Simulation summary

According to r²SCAN+rVV10, tetragonal Cl3OW (P42/mnm) has an atomic volume of 21.6 Å³/atom.